H8CdCuO4Cl4 [P-1] | HSE06 (remark: doubtful) | theoretical widest band gap in the vicinity of the Fermi level: 3.310 eV
Li2CaHfF8 [#82], Se substitutional on F (Se_F) (next to 1 Hf and 1 Li), 1 in every 32 substituted | PBEsol | theoretical widest band gap in the vicinity of the Fermi level: 3.301 eV | theoretical gap between the highest occupied and lowest unoccupied levels: 0.612 eV
ordered Mg0.625Zn0.375O [#6] | HSE06 | theoretical widest band gap in the vicinity of the Fermi level: 4.410 eV | theoretical gap between the highest occupied and lowest unoccupied levels: 4.410 eV
PbFCl-type BiOBr, neutral O vacancy (V_O), supercell of 24 atoms | HSE06+D3(BJ) | theoretical widest band gap in the vicinity of the Fermi level: 2.287 eV | theoretical gap between the highest occupied and lowest unoccupied levels: 2.287 eV; vs lab value: undoped BiOBr (matlockite (PbFCl type), P4/nmm): band gap = 2.8 eV (approximate)
zincblende CdTe, Sn substitutional on Te (Sn_Te), 1 in every 16 substituted | WC (remark: doubtful) | theoretical widest band gap in the vicinity of the Fermi level: 0.278 eV; vs lab value: undoped CdTe (F-43m): band gap = 1.47 eV (direct)
SeS2 [#1] | GW (G₀W₀@HSE06) | theoretical widest band gap in the vicinity of the Fermi level: 3.154 eV | theoretical gap between the highest occupied and lowest unoccupied levels: 3.154 eV
orthorhombic CaGeO3 perovskite, In substitutional on Ge (In_Ge), 1 in every 8 substituted | SG4 | theoretical widest band gap in the vicinity of the Fermi level: 2.476 eV | theoretical gap between the highest occupied and lowest unoccupied levels: 0.000 eV
BaNiO3 [#186], Ca substitutional on Ba (Ca_Ba), 1 in every 6 substituted | HSE06 | theoretical widest band gap in the vicinity of the Fermi level: 3.272 eV | theoretical gap between the highest occupied and lowest unoccupied levels: 3.272 eV